Calculated properties

4H-carborundum in P63mc, Ga atom occupying a Si lattice site next to a vanadium atom occupying a Si lattice site, on the hexagonal site of Si and the quasi-cubic site of Si, net spin 0 μB at charge 0 and 1 μB at charge -1 by r2SCAN meta-GGA (remark: such values missed their lab check) → Franck–Condon shift d_FC in charge state 0, from the geometry of charge state -1 0.31 eV, Huang–Rhys factor in charge state 0, starting from the geometry of charge state -1 3.8, energy of the effective phonon mode at charge 0, 1D configuration coordinate for the 0/-1 transition 74 meV, Franck–Condon shift d_FC in charge state -1, from the geometry of charge state 0 0.32 eV, Huang–Rhys factor in charge state -1, starting from the geometry of charge state 0 3.9, energy of the effective phonon mode at charge -1, 1D configuration coordinate for the 0/-1 transition 73 meV